DD-r²SCANH with spin-orbit coupling gives MgBe2Se3 (Cmc21) a bandgap difference (lowest direct − fundamental, DD-r2SCANH) of 0.05 eV. r2SCAN predicts that orthorhombic LuCoAl2 (Cmcm, no. 63) has a modulus of elasticity in shear of 58 GPa and a Young's modulus of 148 GPa. r²SCAN+rVV10 gives tetragonal RbNbO3 (P4bm, no. 100) a bulk modulus K of 103 GPa. r2SCAN gives Sr2HgF6 (P-3m1) a D_calc of 5.83 g/cm3, an energy relative to competing phases of 6 meV atom⁻¹ and a cohesive energy per atom of 4.39 eV per atom. r2SCAN gives orthorhombic CsInBr2 (Imma, no. 74) a D_calc of 4.43 g/cm3, an energy relative to competing phases of 36 meV atom⁻¹ and a cohesive energy per atom of 2.81 eV per atom. r2SCAN gives cubic NiGa2 (Fm-3m, no. 225) (spin polarisation off) an enthalpy of formation of -0.32 eV per atom. r2SCAN gives Hf2MoIn (Fm-3m) a bulk modulus K of 145 GPa. r2SCAN gives rhombohedral SmZnThN3 (R3m, no. 160) a D_calc of 7.70 g/cm3 and an energy relative to competing phases of 31 meV atom⁻¹. r2SCAN predicts that orthorhombic BaCaSi (Pnma, no. 62) has a V/N of 33.0 Å3/atom. HSE06 gives monoclinic Ra2CaBr6 (P21/c, no. 14) a calculated band gap of 5.44 eV. r²SCAN+rVV10 gives tetragonal RbYS4 (P4/nbm, no. 125) a bulk modulus K of 48 GPa. a learned potential, harmonic, on a structure that the potential relaxed and DFT didn't predicts that RbKSr2Cl6 (Cm) has a lowest Γ-point optical phonon frequency from a machine-learned potential (negative if imaginary) of 16 1/cm, a highest zone-centre mode wavenumber from an ML force field neglecting LO/TO splitting of 248 1/cm, a phonon ω_min over cell-doubling q (ML potential, < 0 if imaginary) of -17 1/cm, an imaginary soft-mode frequency from an ML potential (most negative value, 0 if none) of -17 1/cm and a highest phonon wavenumber calculated with a machine-learning force field of 278 1/cm.